DFT results

We ran PBEsol on HSE06 geometries on Hf on Al's site next to S on N's site in wurtzite AlN in P63mc (charge +1, spin 1/2, about Cs symmetry, nucleus: S with 3 Al at 2.21 Å and 1 Hf at 2.41 Å, part of the defect, 2.41 Å from the atom with the most spin) and found that its e²Qq/h of ³³S is 1.79 MHz and its net unpaired spin inside the atomic Voronoi polyhedron is 0.082 electrons.